DFT results

- CrPd14Ag (space group P4/mmm), neutral B interstitial, 32-atom cell, from the pure elements: HSE (remark: doubtful: it includes the strain energy of another functional's geometry) formation enthalpy -1.1 eV
- ordered In₀.₁₂₅Ga₀.₂₅Al₀.₆₂₅N (space group Pmm2), point defect Va_Al⁰ (site 3 of 4), 32-atom supercell, referenced to the pure elements: r²SCAN formation enthalpy 7.3 eV
- Ga₆InP₂As₅ (space group Cm), point defect Va_Ga⁰ (site 1 of 6), 28-atom supercell, referenced to the pure elements: GGA-PBEsol formation enthalpy 3.4 eV
- ordered In₀.₅Ga₀.₅As (space group Pmc2₁), point defect Va_As⁰ (site 2 of 2), 32-atom supercell, referenced to the pure elements: GGA-PBEsol formation enthalpy 2.4 eV
- BaTi4O6 (space group P4/mmm), neutral O vacancy (6-fold site), 33-atom cell, from the pure elements: SevenNet-0 (machine-learned potential) formation enthalpy 5.0 eV
- Ga₂NiRh₄Mn (space group P4/mmm), point defect Va_Ga⁰ (site 1 of 2), 32-atom supercell, referenced to the pure elements: BEEF-vdW (remark: doubtful: it includes the strain energy of another functional's geometry) formation enthalpy 2.9 eV
- Al₂InB₃N₆ (space group Cm), point defect Va_N⁰ (site 1 of 6), 36-atom supercell, referenced to the pure elements: GGA-PBEsol formation enthalpy 3.7 eV
- PbTiO₃ (lead titanate) (space group P2₁/m), point defect Va_Pb⁰, 30-atom supercell, referenced to the pure elements: r²SCAN formation enthalpy 4.6 eV
- Co₃Zr₂Si₅ (space group C2/c), point defect Si_Co⁰ (5-fold site), 40-atom supercell, referenced to the pure elements: SevenNet-l3i5 (machine-learned potential) formation enthalpy 2.1 eV
- CdZn3S3Se (space group P3m1), neutral S vacancy (site 3 of 6), 48-atom cell, from the pure elements: r²SCAN formation enthalpy 3.8 eV
- AlGaTi (space group I4₁/amd), point defect Ti_Ga⁰, 24-atom supercell, referenced to the pure elements: r²SCAN formation enthalpy 0.4 eV
- MoNb₂TaS₈ (space group Pmm2), point defect Va_Nb⁰ (site 1 of 2), 24-atom supercell, referenced to the pure elements: PET-MAD-S 1.6 (machine-learned potential) (remark: doubtful: it includes the strain energy of another functional's geometry) formation enthalpy 6.0 eV
- Ga₄Zn₃Sr₂Si (space group P4̄m2), point defect Va_Ga⁰ (site 3 of 3), 30-atom supercell, referenced to the pure elements: optPBE-vdW (remark: doubtful: it includes the strain energy of another functional's geometry) formation enthalpy 0.8 eV
- FeMnTi₂ (space group Fm3̄m), point defect Va_Ti⁰, 32-atom supercell, referenced to the pure elements: MACE-MPA-0 (machine-learned potential) formation enthalpy 4.0 eV
- Cu₂Sc₅ (space group C2/c), point defect Cu_Sc⁰ (next to 2 Cu), 28-atom cell, Cu-rich growth conditions: PET-OMat-S (machine-learned potential) formation enthalpy 0.4 eV
- TaTi₂B₆ (space group P3̄1m), point defect Va_Ta⁰, 54-atom supercell, referenced to the pure elements: r²SCAN formation enthalpy 2.9 eV
- Ta3Nb2CrC6 (space group P3m1), neutral Cr-on-Ta antisite (site 2 of 3), 48-atom cell, from the pure elements: HSE (remark: doubtful: it includes the strain energy of another functional's geometry) formation enthalpy 2.1 eV
- Ag₁₄PdPt (space group Amm2), point defect Pt_Ag⁰ (site 5 of 7), 32-atom supercell, referenced to the pure elements: GGA-PBEsol formation enthalpy 0.0 eV
- Fe15Co (space group Pm-3m), neutral Fe vacancy (site 3 of 4), 32-atom cell, Co-rich: MACE-MPA-0 (machine-learned potential) formation enthalpy 2.2 eV
- GaZr₄C₂ (space group Cmcm), point defect Va_Zr⁰ (4-fold site), 42-atom supercell, referenced to the pure elements: HSE (remark: doubtful: it includes the strain energy of another functional's geometry) formation enthalpy 6.7 eV
- Ni₄RhSc (space group F4̄3m), point defect Sc_Rh⁰, 24-atom supercell, referenced to the pure elements: HSE (remark: doubtful: it includes the strain energy of another functional's geometry) formation enthalpy -1.1 eV
- BiCu₆O₈ (space group Fm3̄m), point defect Biᵢ⁰, 30-atom supercell, referenced to the pure elements: GGA-PBEsol formation enthalpy 1.0 eV
- SrTiPt2Al (space group I-4m2), neutral Al-on-Ti antisite, 25-atom cell, from the pure elements: r2SCAN+D3(BJ) formation enthalpy -0.6 eV
- Ga₃Pt₄Ba₂Sb (space group C222), point defect Ga_Ba⁰, 30-atom supercell, referenced to the pure elements: GGA-PBEsol formation enthalpy 3.2 eV
- MoTaS₃Te (space group Imm2), point defect Ta_Mo⁰, 24-atom supercell, referenced to the pure elements: r2SCAN+rVV10 formation enthalpy -1.1 eV
- ordered MgS₀.₂₅Te₀.₇₅ (space group Pmm2), point defect Va_Te⁰ (site 1 of 2), 32-atom supercell, referenced to the pure elements: r2SCAN+D3(BJ)-ATM+SOC (remark: doubtful: it includes the strain energy of another functional's geometry) formation enthalpy 4.0 eV
- CdPdLa (space group P31m), point defect Pdᵢ⁰, 27-atom supercell, referenced to the pure elements: PET-OMat-S (machine-learned potential) formation enthalpy 0.7 eV
- Ta₂SrNaO₆ (space group Cmmm), point defect Hᵢ⁰, 30-atom supercell, referenced to the pure elements: r²SCAN formation enthalpy 2.3 eV
- Au₃V (space group I4/mmm), point defect Va_V⁰, 32-atom cell, Au-rich growth conditions: SevenNet-l3i5 (machine-learned potential) (remark: doubtful: it relaxed to a cell whose proportions differ from the given one's by over 8%) formation enthalpy 0.4 eV
- Al₂Ga₄P₃Sb₃ (space group P3m1), point defect Va_Al⁰ (next to 3 P and 1 Sb), 36-atom supercell, referenced to the pure elements: GGA-PBEsol (remark: doubtful) formation enthalpy 2.6 eV
- Hf₃S₅Te (space group P31m), point defect Va_Hf⁰, 54-atom supercell, referenced to the pure elements: r2SCAN+D3(BJ) (remark: doubtful: the cell, or its vacuum, may be too small for this result) formation enthalpy 7.3 eV
- Sc₇Ge₂Te₂ (space group Imm2), point defect Geᵢ⁰, 33-atom supercell, referenced to the pure elements: r²SCAN formation enthalpy -0.1 eV